Calculated properties

| Formula | Space group | System | Theory | Result |
|---|---|---|---|---|
| Sc2SbSe | P4/mmm | on the lattice of In2SbSe | LDA | lowest zone-center optical phonon frequency (negative if imaginary) 50.94 1/cm |
| Au3Cu | Pm-3m | -3% uniaxial strain along [111] | r²SCAN | lowest zone-center optical phonon frequency (negative if imaginary) 74.23 1/cm |
| SnPb3S3Se | Pmmm, No. 47 | - | PET-OMAD-S (machine-learned potential) | lowest zone-center optical phonon frequency (negative if imaginary) -52.53 1/cm |
| IrAgCu2 | P4/mmm | - | PET-OMat-S (machine-learned potential) | lowest zone-center optical phonon frequency (negative if imaginary) 83.66 1/cm |
| Sr2BN2Cl | R-3m, No. 166 | - | BEEF-vdW | lowest zone-center optical phonon frequency (negative if imaginary) 51.09 1/cm |
| AlS | P63/mmc, No. 194 | P = 1.5 GPa | PET-OMAD-S+D3(BJ) (machine-learned potential) | lowest zone-center optical phonon frequency (negative if imaginary) 48.07 1/cm |
| Ca8SnGeP2 | I4/mmm, No. 139 | P = 1 GPa | PET-OMat-S (machine-learned potential) | lowest zone-center optical phonon frequency (negative if imaginary) 74.38 1/cm |
| ScAuS2 | P3m1, No. 156 | - | PBEsol | lowest zone-center optical phonon frequency (negative if imaginary) -50.60 1/cm |
| AcSCl | F-43m, No. 216 | (111) biaxial strain, ε∥ = +1%, ε⊥ = 0 | r²SCAN | lowest zone-center optical phonon frequency (negative if imaginary) 143.2 1/cm; relative permittivity εr (electronic contribution, averaged over directions) 4.286; zero-frequency electronic refractive index (directional average) 2.070; birefringence (ne − no) 0.001 |
| GeHfO3 | R3m | - | r²SCAN | lowest zone-center optical phonon frequency (negative if imaginary) 169.6 1/cm; directionally averaged lattice thermal conductivity κL at 300 K 10.15 W/mK; 300 K lattice thermal conductivity (LTC) transverse to the c axis 11.57 W/mK; lattice thermal conductivity in the c direction at 300 K 7.310 W/mK; average lattice thermal conductivity of the isotopically pure crystal at 300 K 10.26 W/mK |
| Mn4Al3Si | P4/mmm, No. 123 | (001) biaxial strain, ε = +2.25% | PBEsol | lowest zone-center optical phonon frequency (negative if imaginary) 125.5 1/cm |
| VNbMoP3 | R3 | +1.6% biaxial strain in the (0001) plane, other dimensions held | r²SCAN | lowest zone-center optical phonon frequency (negative if imaginary) 194.7 1/cm |